Computed values

Task: estimate the PET-OMat-S (machine-learned potential) result for In$_{4}$LiI$_{5}$ [R-3m, no. 166].
Answer: bulk modulus 14 GPa

Task: estimate the optB86b-vdW result for Si$_{3}$P$_{4}$ [Fd-3m, no. 227] (remark: doubtful: it includes the strain energy of another functional's geometry).
Answer: energy of formation -0.01 eV/atom

Task: estimate the PET-MAD-S 1.6 (machine-learned potential) result for Fr$_{4}$ZnAsP [R3m, no. 160].
Answer: transverse speed of sound in a polycrystal 0.760 km/s and elastic Debye temperature 72.00 K

Q: What does HLE16 give for Li2HgSnSeTe3 [Cm] (+1.6% uniaxial strain along [010])?
A: The calculated band gap is 0.96 eV.

Task: estimate the DFT-r2SCAN result for CaN$_{6}$ [P2$_{1}$/m, no. 11].
Answer: volume 13.0 Å³/atom

Q: What does r2SCAN-L give for HfTaSi [P4/nmm, no. 129]?
A: The volume is 17.8 Å³/atom.

Task: estimate the DFT-HSE06 result for Ge$_{2}$SO$_{3}$ [Cm, no. 8].
Answer: mean electron mass 0.36 m_e

Q: What does DFT-PBEsol give for RbAgTe [P-6m2]?
A: The hole mass (harmonic mean over directions) is 0.223 m_e, the shear modulus (Hill average) is 15.06 GPa, the Young's modulus (Hill average) is 38.15 GPa, the elastic constant C11 is 73.23 GPa and the elastic constant C12 is 34.12 GPa.

Task: estimate the r2SCAN+D3(BJ)-ATM result for BaSbO$_{2}$Cl [Cmcm, no. 63].
Answer: mean electronic relative permittivity 3.805 and long-wavelength refractive index (mean over directions) 1.950

Q: What does GFN1-xTB (tight binding) give for InGaAsP [P-4m2] (+1.5% uniaxial strain along [001])?
A: The lowest optical phonon at the zone centre (negative if imaginary) is 32.78 cm⁻¹.

Q: What does DFT-r2SCAN give for Sr2Ag6Al3Ga [P-6m2]?
A: The highest zone-centre vibration of the computed cell is 280.0 cm⁻¹ and the energy of mixing from SrAg3Ga2 and SrAg3Al2 in the P6/mmm structure is 1.398 meV/atom.

Q: What does TPSS give for Tl$_{2}$AsBi [I-42d, no. 122]?
A: The density of states within about 0.2 eV of the Fermi level is 0.166 states/eV per atom.

Q: What does DFT-r2SCAN give for Sn$_{2}$HfGeN$_{4}$ [Cm, no. 8] (+3% uniaxial strain along [010], other dimensions held)?
A: The mean distance to the nearest neighbour is 1.984 Å, the shortest distance from Ge to its first shell of neighbours is 1.832 Å and the longest distance from Ge to its first shell of neighbours is 1.915 Å.

Q: What does r2SCAN+D3(BJ) give for RbScO2 [P63/mmc] (at 3 GPa)?
A: The lowest optical phonon at the zone centre (negative if imaginary) is 76.21 cm⁻¹, the mean electronic relative permittivity is 3.796, the long-wavelength refractive index (mean over directions) is 1.948 and the birefringence (extraordinary less ordinary index) is -0.116.

Task: estimate the LC-ωPBE+SOC result for Sn$_{4}$SSe$_{3}$ [R-3m, no. 166].
Answer: volume 26.5 Å³/atom

Q: What does DFT-r2SCAN give for MgScCu$_{4}$ [F-43m, no. 216] (on the lattice of MgYCu4)?
A: The density of states within about 0.2 eV of the Fermi level is 0.498 states/eV per atom, the Drude plasma energy (mean over directions) is 4.774 eV and the resistivity times mean free path, ρλ (mean over directions) is 12.29 10⁻¹⁶ Ω m².